Computed values

Task: estimate the r2SCAN+rVV10 result for a free-standing ZrO$_2$ slab (parent phase: tetragonal P42/nmc, orientation: (101), cation layers: 3) (Miller indices referred to a 3.6 × 3.6 × 5.2 Å cell, clean surface) (remark: not checked against measurements; the k-mesh can miss a band edge).
Answer: energy from the valence band maximum to the vacuum level (average of both surfaces) 7.16 eV, E$_{ea}$ averaged over the two sides 2.90 eV and calculated E$_{gap}$ (counting any surface states) 4.26 eV

Task: estimate the one-shot HSE06 on r2SCAN+rVV10 orbitals and geometries result for a free-standing HfO$_2$ slab (parent phase: tetragonal P42/nmc, orientation: (101), cation layers: 3) (4 O removed from each face of the 45 Å² slab cell with 2 F added for each one, indexed using cell edges of 3.6, 3.6 and 5.2 Å) (remark: this method missed its lab check; it may have no barrier to the lower form; only metastable; the k-mesh can miss a band edge).
Answer: bulk-referenced ionization potential (average of the two surfaces) 11.27 eV

Q: What does HSE06 on r2SCAN+rVV10 geometries give for a free-standing (001) film of 6 cation layers cut from polar orthorhombic (Pca21) Hf0.5Zr0.5O2 (polar axis c, Hf and Zr in alternate planes, at +1.5% biaxial strain, with 1 × (OH⁻ added on the positive face and H⁺ added on the negative face) per 27 Å² cell) (remark: this method missed its lab check; sensitive to the arrangement of H; the k-mesh can miss a band edge)?
A: The ionisation potential from the bulk valence band maximum at the positively polarised face is 7.61 eV and the bulk-referenced IP on the negative side of the polarization is 7.21 eV.